DFT results

| Compound | Case | Functional | Remark | Calculated widest DOS gap near the Fermi level EF [eV] | Calculated HOMO-LUMO gap [eV] | Total magnetic moment per cell [Bohr magnetons] | max. atomic spin moment ms [Bohr magnetons] |
|---|---|---|---|---|---|---|---|
| MnS2 | substitutional Fe on the Mn site in a sheet, dopant: Fe, 14.3% | HSEsol | doubtful: the moment doesn't fit the electron count, so bands are partly filled on this k-mesh | 0.686 | 0.000 | 19 | 3.414 |